First-principles data

Al1 Fe3 (Fm-3m), Re(Fe) (next to 8 Fe), 1-in-24 replacement by MACE-MPA-0 (machine-learned potential) => substitution energy 0.3 eV
N1 Ti1, Ba(Ti), 1-in-27 replacement by PBEsol => substitution energy 8.8 eV
4Ha-TaSe2, Cd(Ta) (site 3 of 3), 1-in-12 replacement by r2SCAN+D3(BJ) => substitution energy 3.0 eV
Rh7Ga (Fm-3m), In substituting for Ga, 1 in 4 by r2SCAN+SOC => substitution energy 0.6 eV